When an N atom (in C6H18N3Si; bonded to 2 C and Si) of reacted SiH(NMe2)3 (split into C6H18N3Si (on N and Si) and H (on N)) on adsorbate-free β-Si3N4(0001) (coverage 0.67 per nm²) is calculated with r2SCAN+rVV10 (remark: the surface is metastable, as it has a lower form; other products may be lower), the shortest N–C bond length is 1.46 Å, the longest N–C bond is 1.47 Å, the d(N–Si) is 1.76 Å and the z − z(top heavy atom of the adsorbate-free surface) is 1.9 Å. We ran r2SCAN+rVV10 on an N atom (bonded to 2 C and Ta, and to Ir of the surface; one of 2 alike) of intact adsorbed Ta(NtBu)(NEt2)3 on clean Ir(111) (coverage 0.63 per nm²) and found that its shortest N–C bond length is 1.48 Å, its longest N–C bond is 1.49 Å, its d(N–Ta) is 2.31 Å, its interatomic distance of the N-Ir bond (adsorbate to substrate) is 2.18 Å and its z − z(top heavy atom of the adsorbate-free surface) is 2.3 Å. When an N atom (in C6H19AlN3; bonded to 2 C and Al) of reacted Al(NMe2)3 (turned into C6H19AlN3 (with H from the slab, on O)) on Si(100)-(2×1), with one OH and one H on each dimer, and every OH on the same side of the row (coverage 0.85 per nm²) is calculated with r2SCAN+rVV10 (remark: the surface is metastable, as it has a lower form; other products may be lower), the shortest N–C bond length is 1.44 Å, the longest N–C bond is 1.45 Å, the d(N–Al) is 1.80 Å and the z − z(top heavy atom of the adsorbate-free surface) is 2.3 Å. We ran r2SCAN+rVV10 on an N atom (bonded to 2 C and Hf, and to Si of the surface) of intact adsorbed Hf(NMe2)4 on Si0.5Ge0.5(100)-(2×1), with one Cl on each dimer atom (coverage 0.82 per nm²) (remark: one random arrangement of the alloy; at best metastable, as a reacted form is lower) and found that its shortest N–C bond length is 1.48 Å, its longest N–C bond is 1.49 Å, its d(N–Hf) is 2.32 Å, its interatomic distance of the N-Si bond (adsorbate to substrate) is 1.88 Å and its z − z(top heavy atom of the adsorbate-free surface) is 0.1 Å.